formula	case	theory	nearest-neighbor Ag-Mo distance (shortest) [angstrom]	Bader-analysis charge state of the silver solute (negative = electrons gained) [e]	GB expansion along the plane normal, referenced to the clean GB [angstrom]
Ag at the Σ3 [1-10] symmetric tilt grain boundary with (111) boundary plane in bcc Mo	substituting for Mo, 5.82 solute atoms per nm²	r2SCAN	2.90	-0.58	0.08